| Compound | Space group | Case | Method | Remark | Result |
|---|---|---|---|---|---|
| ScAlO3 | P2_1/m | - | DFT-PBEsol | - | lowest optical phonon at the zone centre (negative if imaginary) 121.7 cm⁻¹; mean electronic relative permittivity 3.567; long-wavelength refractive index (mean over directions) 1.889 |
| CsNaLiNiO2 | I-4m2 | - | PET-OMat-S (machine-learned potential) | - | lowest optical phonon at the zone centre (negative if imaginary) -198.7 cm⁻¹ |
| Ti3MnPt12 | Im-3m | - | MACE-MPA-0 (machine-learned potential) | - | lowest optical phonon at the zone centre (negative if imaginary) 70.92 cm⁻¹ |
| TiAg5 | Cmmm | - | DFT-PBEsol | - | lowest optical phonon at the zone centre (negative if imaginary) 92.95 cm⁻¹ |
| Ca5CrNi2O8 | P4/mmm | - | SevenNet-0 (machine-learned potential) | - | lowest optical phonon at the zone centre (negative if imaginary) -223.8 cm⁻¹ |
| Nb6MnIn | Pm-3 | - | DFT-PBEsol | - | lowest optical phonon at the zone centre (negative if imaginary) 127.3 cm⁻¹ |
| RbCaRhF6 | F-43m | - | PET-MAD-S 1.6 (machine-learned potential) | - | lowest optical phonon at the zone centre (negative if imaginary) -154.8 cm⁻¹ |
| Cd2SnSiAs4 | I-42m | - | PET-MAD-S 1.6 (machine-learned potential) | - | lowest optical phonon at the zone centre (negative if imaginary) 56.69 cm⁻¹ |
| BaOsN3 | Pmc2_1 | - | PET-OMat-S (machine-learned potential) | - | lowest optical phonon at the zone centre (negative if imaginary) 32.47 cm⁻¹ |
| Mo2Ti3Hf2N7 | R3m | - | PET-OMat-S (machine-learned potential) | - | lowest optical phonon at the zone centre (negative if imaginary) 68.32 cm⁻¹ |
| RhCoCdAl | F-43m | - | DFT-PBEsol | - | lowest optical phonon at the zone centre (negative if imaginary) 182.9 cm⁻¹ |
| CoNi3Pd4 | R3m | - | EAM (force field) | - | lowest optical phonon at the zone centre (negative if imaginary) 38.17 cm⁻¹ |
| FeNi5 | P4/mmm | - | EAM (force field) | - | lowest optical phonon at the zone centre (negative if imaginary) 122.8 cm⁻¹ |
| Cd9Li | Pmmm | - | DFT-PBEsol | - | lowest optical phonon at the zone centre (negative if imaginary) 26.61 cm⁻¹ |
| C18H10O2 | P2_1/c | - | r2SCAN+D3(BJ) | - | lowest optical phonon at the zone centre (negative if imaginary) 23.22 cm⁻¹ |
| Ta4Pd | Fmmm | - | EAM (force field) | doubtful: it relaxed to a cell whose proportions differ from the given one's by over 8% | lowest optical phonon at the zone centre (negative if imaginary) 35.54 cm⁻¹ |
| TaIrNi2 | P4/mmm | - | SevenNet-l3i5 (machine-learned potential) | - | lowest optical phonon at the zone centre (negative if imaginary) 92.18 cm⁻¹ |
| HfTiTl4Al6 | I-42m | - | PET-MAD-S 1.6 (machine-learned potential) | - | lowest optical phonon at the zone centre (negative if imaginary) 48.96 cm⁻¹ |
| Pb3CdS3Se | R3m | - | PET-OMAD-S (machine-learned potential) | - | lowest optical phonon at the zone centre (negative if imaginary) 40.42 cm⁻¹ |
| Y4PdAu2Zn | R-3m | - | DFT-PBEsol | - | lowest optical phonon at the zone centre (negative if imaginary) 40.23 cm⁻¹ |
| C18H15ClF3NO | P1 | - | rVV10 | doubtful: the cell isn't fully relaxed | lowest optical phonon at the zone centre (negative if imaginary) 29.88 cm⁻¹ |
| CO2 | P4_2/mnm | at 2 GPa | vdW-DF3-opt1 | - | lowest optical phonon at the zone centre (negative if imaginary) 132.3 cm⁻¹ |
| PbCd2ZnSe4 | Cm | - | MACE-MPA-0 (machine-learned potential) | - | lowest optical phonon at the zone centre (negative if imaginary) 20.00 cm⁻¹ |
| NbPt6Sn | P4/mmm | - | DFT-HSE06 | - | lowest optical phonon at the zone centre (negative if imaginary) 63.49 cm⁻¹ |